Calculated properties

| Crystal | Case | Method | Al-C distance (bond that the reaction forms) [Å] | Al-C Mayer bond order (bond that the reaction forms) |
|---|---|---|---|---|
| the reactant complex of the gas-phase ligand exchange TaH3Cp2 + Al(CH3)3 → TaH3(CH3)Cp + Al(CH3)2Cp | singlet | ωB97X-D3(BJ) | 3.34 | 0.02 |